DFT results

Crystal & Symmetry & Case & Theory & Result \\
\hline
Ga$_{3}$Nb & I4/mmm & dilute-limit Tl incorporation & DFT-r2SCAN & ΔH$_{sol}$(Tl on Nb site) 3.70 eV; ΔH$_{sol}$(Tl on Nb site) at saturation 3.70 eV; ΔV per Tl-for-Nb substitution 18.3 Å^3; Tl–vacancy binding energy for Tl on the Nb site -0.22 eV \\
Ni$_{2}$Te & P$\bar{3}$m1 & - & r²SCAN+rVV10 & crystallographic density D$_{x}$ 7.99 g cm⁻³; energy above the lowest-energy combination of other phases 15 meV atom⁻¹; cohesive energy 4.23 eV/atom; total density of states (TDOS) at E$_{F}$ 0.60 per eV per atom \\
NbTa$_{2}$Te$_{6}$(0001) surface & P$\bar{3}$1m & - & vdW-DF3-opt2 & specific surface energy 0.2 J m⁻² \\
InBiO$_{4}$ & P2/c & - & DFT-HSE06 & calculated bandgap 1.1 eV \\